m-HfO2, tin-on-hafnium substitution complexed with a copper interstitial (Sn_Hf–Cu_i), charge -1, atom: Cu with 3 O at 1.95 to 2.07 Å, 1 Sn at 2.42 Å and 3 Hf at 2.71 to 2.85 Å, part of the defect; HSE06 ΔSCF on r2SCAN geometries (remark: such values missed their lab check, which had only other elements); Cu 2p core-level shift with respect to Cu_Hf in the -3 charge state 2.40 eV
Cu2O [Pn-3m], magnesium-on-copper substitution complexed with a sodium-on-copper substitution (Mg_Cu–Na_Cu), charge +1, atom: Cu with 2 O at 1.98 to 1.99 Å, 1 Cu at 2.37 Å and 1 Na at 2.57 Å, 2.6 Å from the defect; r2SCAN ΔSCF (remark: such values missed their lab check, which had only other elements); EB(Cu 2p) − EB(Cu 2p, perfect crystal) 0.27 eV; initial-state contribution to the Cu 2p core-level shift relative to the perfect crystal -0.17 eV; screening contribution to the Cu 2p binding-energy shift with respect to the pristine crystal 0.44 eV